Calculated properties

According to r²SCAN, fcc Ir symmetric tilt Σ5 (210)/[001] GB with Pt solute (preferred segregation site, areal solute density 1/0.83 nm⁻²) has a shortest Pt-Ir distance from the solute of 2.83 Å, a net atomic charge of the Pt solute (Bader) of -0.18 e and a platinum solute atomic volume from Voronoi analysis of 17.2 Å^3.